InGaAl2O6 in R3, +3% uniaxial strain along [11-20]; SevenNet-0+D3(BJ) (machine-learned potential); strain energy per atom 7.275 meV atom⁻¹; uniaxial stress (tension positive) 7.967 GPa
BiBa$_{2}$ScO$_{6}$ in P4/mmm, ε$_{biax}$ = +3% in the (001) plane; PET-OMat-S (machine-learned potential); strain energy per atom 21.00 meV atom⁻¹; mean in-plane stress (negative in compression) 6.804 GPa
BiSbTe3 in P2/m, +1% uniaxial strain along [010]; PBE+D3 (remark: doubtful); strain energy per atom 0.550 meV atom⁻¹
In$_{2}$SeS in R3m, uniaxial strain ε = +1.5% along [0001]; LDA; strain energy per atom 0.275 meV atom⁻¹; uniaxial stress (tension positive) 0.451 GPa